m-ZrO2, complex of a F dopant on an O site and a F dopant on an O site, charge +1, spin 1/2, on the O site with 3 Zr at a mean 2.09 Å and the O site with 3 Zr at a mean 2.09 Å, about C1 symmetry, nucleus: Zr with 7 O at 2.07 to 2.30 Å, 3.33 Å from the atom with the most spin; HSE06 hybrid DFT (remark: hardly checked against measurements for such a metal; much of the isotropic part may be the PAW potential's error; the isotropic part is numerically unsure by about 3 MHz; the orbital term is left out, and may be large; the isotropic part lacks core polarization); isotropic component of the ⁹¹Zr hyperfine tensor: 9.28 MHz